Calculated properties

reconstructed hydroxylated tetragonal SrTiO3(001), SrO-terminated, with OH bridging two Sr and lattice OH, after replacing 1.7 OH per nm² by Br, surface area of 1.21 nm² per cell; r2SCAN+rVV10 (remark: from a provisional projection); ICOHP(Br-Sr), mean for added Br bonded to 2 Sr -0.96 eV; average covalent bond order ICOBI between Br and Sr for newly added Br bonded to 2 Sr 0.16